Simulation summary

tetragonal ordered Ru2As0.5P0.5 in P4mm by LAK => cell volume per atom 14.7 Å³/atom
Ge8SSe7 in Pm, -1.2% biaxial strain in the (001) plane by rev-vdW-DF2 => elastic strain energy 2.251 meV/atom, average in-plane stress (tensile positive) -1.244 GPa